Simulation summary

At the DFT-r2SCAN level, a Ga atom (bonded to 4 O at 1.84 to 1.85 Å) (the higher in coupling of 2 such) in amorphous InGaZnO<sub>4</sub> generated with a cooling rate of 270 K/ps (melt-quench model no. 6, without defects) (remark: such values missed their lab check; a learned potential made the glass) shows a C_Q(⁷¹Ga) of 18.9 MHz and an asymmetry η<sub>Q</sub> of the quadrupole coupling tensor of 0.49. According to LAK on r2SCAN geometries, a Ga atom (bonded to 4 O; 3.26 Å from the defect) at interstitial H (charge -1; as H on metal; nearest metals In at 1.9 Å, In at 2.0 Å, Zn at 2.8 Å, In at 2.9 Å and Ga at 3.2 Å) in amorphous multicomponent oxide with In, Ga and Zn cations in a mole ratio of 1:4:1 (remark: such values missed their lab check; a learned potential made the glass; usually not the lowest form at this charge; the sign means little, as η is near 1) has a C_Q(⁷¹Ga) of -14.3 MHz. At the HSE06 on r2SCAN geometries level, a Ga atom (bonded to 4 O at 1.82 to 1.87 Å) in gallium zinc oxide (amorphous, 5 Ga per 1 Zn) (melt-quench model no. 2, without defects) (remark: such values missed their lab check; a learned potential made the glass) shows a C_Q(⁷¹Ga) of 21.0 MHz. At the HSE06 on r2SCAN geometries level, a Ga atom (bonded to 4 O; 2.55 Å from the defect) at an O vacancy holding two H (charge 0; as two H on metals; the missing O was bonded to 2 Ga and 1 Zn; nearest metals Ga at 1.9 Å, Ga at 2.0 Å, Zn at 2.2 Å, Ga at 3.1 Å and Ga at 3.2 Å) in amorphous In-Ga-Zn oxide (In:Ga:Zn = 1:3:2) (remark: such values missed their lab check; a learned potential made the glass; the sign means little, as η is near 1) shows a C_Q(⁷¹Ga) of -9.1 MHz. At the DFT-r2SCAN level, a Ga atom (bonded to 5 O at 1.86 to 2.06 Å) in gallium zinc oxide (amorphous, 1 Ga per 1 Zn) (melt-quench model no. 2, without defects) (remark: such values missed their lab check; a learned potential made the glass) shows a C_Q(⁷¹Ga) of 24.0 MHz and an asymmetry η<sub>Q</sub> of the quadrupole coupling tensor of 0.09. At the DFT-r2SCAN level, a Ga atom (bonded to 4 O; to 5 O without the defect; 2.46 Å from the defect) at an O vacancy holding two H (charge +2; as one H on metal and a hydroxyl; the missing O was bonded to 1 In and 2 Ga; nearest metals Ga at 2.0 Å, In at 2.0 Å, Ga at 2.5 Å, Zn at 3.5 Å and Ga at 3.5 Å) in amorphous multicomponent oxide with In, Ga and Zn cations in a mole ratio of 2:3:1 (remark: such values missed their lab check; a learned potential made the glass) shows a C_Q(⁷¹Ga) of 11.9 MHz and an asymmetry η<sub>Q</sub> of the quadrupole coupling tensor of 0.76. According to HSE06 on r2SCAN geometries, a Ga atom (neighbours O at 1.87, 1.90, 1.91 and 2.18 Å; H at 1.63 Å; nearest metal Zn at 2.98 Å; 1.63 Å from the defect) at an O vacancy holding one H (charge -1; as H on metal; the missing O was bonded to 3 In and 1 Ga; nearest metals Ga at 1.7 Å, In at 2.4 Å, In at 2.6 Å, In at 2.9 Å and In at 3.4 Å) in amorphous multicomponent oxide with In, Ga and Zn cations in a mole ratio of 3:1:1 (remark: such values missed their lab check; a learned potential made the glass; it may ionize in a larger cell; metals trap two of the electrons, and in HSE06 such forms are almost never as stable as charge +1; includes a lasting rearrangement of the glass) has a C_Q(⁷¹Ga) of -13.1 MHz and an asymmetry η<sub>Q</sub> of the quadrupole coupling tensor of 0.08. At the DFT-r2SCAN level, a Ga atom (bonded to 5 O at 1.89 to 2.11 Å) in Ga<sub>2</sub>O<sub>3</sub> in the amorphous phase (melt-quench model no. 3, without defects) (remark: such values missed their lab check; a learned potential made the glass) shows a C_Q(⁷¹Ga) of 18.1 MHz and an asymmetry η<sub>Q</sub> of the quadrupole coupling tensor of 0.77. According to DFT-r2SCAN, a Ga atom (bonded to 4 O at 1.83 to 1.87 Å) (the higher in coupling of 2 such) in amorphous In-Ga oxide (In:Ga = 1:1) (defect-free, quenched sample 3) (remark: such values missed their lab check; a learned potential made the glass) has a C_Q(⁷¹Ga) of 9.7 MHz and an asymmetry η<sub>Q</sub> of the quadrupole coupling tensor of 0.50. According to DFT-r2SCAN, a Ga atom (bonded to 4 O at 1.82 to 1.85 Å) (the higher in coupling of 2 such) in amorphous In-Ga oxide (In:Ga = 1:5) (defect-free, quenched sample 2) (remark: such values missed their lab check; a learned potential made the glass) has a C_Q(⁷¹Ga) of -9.3 MHz and an asymmetry η<sub>Q</sub> of the quadrupole coupling tensor of 0.59. According to r2SCAN with semicore states, a Ga atom (bonded to 5 O at 1.90 to 2.04 Å) in amorphous multicomponent oxide with In, Ga and Zn cations in a mole ratio of 1:1:2 (melt-quench model no. 4, without defects) (remark: such values missed their lab check; a learned potential made the glass) has a C_Q(⁷¹Ga) of -12.5 MHz. At the DFT-r2SCAN level, a Ga atom (bonded to 5 O; 3.88 Å from the defect) at interstitial H (charge -1; as H on metal; nearest metals In at 1.7 Å, In at 2.4 Å, In at 3.1 Å, Zn at 3.3 Å and Zn at 3.6 Å) in amorphous multicomponent oxide with In, Ga and Zn cations in a mole ratio of 4:2:3 (remark: such values missed their lab check; a learned potential made the glass; usually not the lowest form at this charge) shows a C_Q(⁷¹Ga) of 13.6 MHz and an asymmetry η<sub>Q</sub> of the quadrupole coupling tensor of 0.45. According to DFT-r2SCAN, a Ga atom (bonded to 4 O; 2.86 Å from the defect) at interstitial H (charge -1; as a hydroxyl; nearest metals In at 2.6 Å, Ga at 2.6 Å, In at 2.6 Å, Ga at 2.9 Å and Ga at 3.3 Å) in amorphous In-Ga-Zn oxide (In:Ga:Zn = 1:2:1) (remark: such values missed their lab check; a learned potential made the glass; metals trap two of the electrons, and in HSE06 such forms are almost never as stable as charge +1; includes a lasting rearrangement of the glass) has a C_Q(⁷¹Ga) of 8.2 MHz and an asymmetry η<sub>Q</sub> of the quadrupole coupling tensor of 0.56. According to LAK on r2SCAN geometries, a Ga atom (bonded to 4 O; 2.49 Å from the defect) at interstitial H (charge -1; as a hydroxyl; nearest metals Ga at 2.5 Å, Zn at 2.7 Å, In at 2.8 Å, Ga at 3.4 Å and Zn at 3.6 Å) in amorphous multicomponent oxide with In, Ga and Zn cations in a mole ratio of 1:1:4 (remark: such values missed their lab check; a learned potential made the glass; metals trap two of the electrons, and in HSE06 such forms are almost never as stable as charge +1; includes a lasting rearrangement of the glass) has a C_Q(⁷¹Ga) of 25.5 MHz. At the DFT-r2SCAN level, a Ga atom (bonded to 4 O; 3.50 Å from the defect) at interstitial H (charge -1; as a hydroxyl; nearest metals Zn at 2.4 Å, Zn at 2.5 Å, In at 2.8 Å, In at 2.9 Å and In at 2.9 Å) in amorphous In-Ga-Zn oxide (In:Ga:Zn = 2:2:1) (remark: such values missed their lab check; a learned potential made the glass; metals trap two of the electrons, and in HSE06 such forms are almost never as stable as charge +1; includes a lasting rearrangement of the glass) shows a C_Q(⁷¹Ga) of -14.0 MHz and an asymmetry η<sub>Q</sub> of the quadrupole coupling tensor of 0.86. According to DFT-r2SCAN, a Ga atom (bonded to 5 O; to 4 O without the defect; 3.92 Å from the defect) at interstitial H (charge -1; as H on metal; nearest metals Zn at 1.6 Å, Zn at 1.6 Å, Zn at 2.6 Å, Zn at 2.8 Å and Zn at 3.5 Å) in gallium zinc oxide (amorphous, 1 Ga per 2 Zn) (remark: such values missed their lab check; a learned potential made the glass; usually not the lowest form at this charge; includes a lasting rearrangement of the glass) has a C_Q(⁷¹Ga) of 22.5 MHz and an asymmetry η<sub>Q</sub> of the quadrupole coupling tensor of 0.20. According to DFT-r2SCAN, a Ga atom (neighbours O at 1.87, 1.89 and 1.89 Å; H at 1.53 Å; nearest metal In at 3.00 Å; 1.53 Å from the defect) at interstitial H (charge -1; as H on metal; nearest metals Ga at 1.5 Å, In at 2.3 Å, In at 2.5 Å, In at 3.3 Å and Ga at 3.4 Å) in indium gallium oxide (amorphous, 3 In per 1 Ga) (remark: such values missed their lab check; a learned potential made the glass; usually not the lowest form at this charge; includes a lasting rearrangement of the glass) has a C_Q(⁷¹Ga) of -19.4 MHz and an asymmetry η<sub>Q</sub> of the quadrupole coupling tensor of 0.73. At the LAK on r2SCAN geometries level, a Ga atom (bonded to 4 O; to 5 O without the defect; 2.11 Å from the defect) at an O vacancy holding two H (charge +2; as one H on metal and a hydroxyl; the missing O was bonded to 3 In and 1 Ga; nearest metals In at 2.1 Å, Ga at 2.1 Å, In at 2.4 Å, In at 2.6 Å and In at 3.3 Å) in amorphous In-Ga oxide (In:Ga = 2:1) (remark: such values missed their lab check; a learned potential made the glass) shows a C_Q(⁷¹Ga) of 22.5 MHz. According to r2SCAN with semicore states, a Ga atom (bonded to 4 O at 1.81 to 1.93 Å) in amorphous Ga-Zn oxide (Ga:Zn = 2:1) (defect-free, quenched sample 2) (remark: such values missed their lab check; a learned potential made the glass) has a C_Q(⁷¹Ga) of 24.2 MHz. At the DFT-r2SCAN level, a Ga atom (bonded to 4 O; 2.68 Å from the defect) at interstitial H (charge -1; as a hydroxyl; nearest metals Zn at 2.5 Å, In at 2.6 Å, In at 2.6 Å, Ga at 2.7 Å and Zn at 2.9 Å) in amorphous In-Ga-Zn oxide (In:Ga:Zn = 5:1:6) (remark: such values missed their lab check; a learned potential made the glass; it may ionize in a larger cell; metals trap two of the electrons, and in HSE06 such forms are almost never as stable as charge +1) shows a C_Q(⁷¹Ga) of 16.7 MHz and an asymmetry η<sub>Q</sub> of the quadrupole coupling tensor of 0.49. At the DFT-r2SCAN level, a Ga atom (bonded to 5 O; 3.95 Å from the defect) at an O vacancy (charge 0; the missing O was bonded to 2 In and 2 Ga; nearest metals Ga at 1.5 Å, In at 1.9 Å, In at 2.3 Å, Ga at 2.5 Å and Ga at 3.4 Å) in indium gallium oxide (amorphous, 1 In per 2 Ga) (remark: such values missed their lab check; a learned potential made the glass) shows a C_Q(⁷¹Ga) of 14.1 MHz and an asymmetry η<sub>Q</sub> of the quadrupole coupling tensor of 0.27. According to LAK on r2SCAN geometries, a Ga atom (with a share of the trapped electrons; neighbours O at 1.86, 1.93 and 1.95 Å; nearest metal Ga at 2.50 Å; 1.68 Å from the defect) at an O vacancy (charge 0; the missing O was bonded to 2 Ga and 1 Zn; nearest metals Ga at 1.3 Å, Ga at 1.7 Å, Zn at 2.3 Å, Ga at 3.1 Å and Zn at 3.1 Å) in amorphous In-Ga-Zn oxide (In:Ga:Zn = 1:3:6) (remark: such values missed their lab check; a learned potential made the glass) has a C_Q(⁷¹Ga) of -25.0 MHz and an asymmetry η<sub>Q</sub> of the quadrupole coupling tensor of 0.17.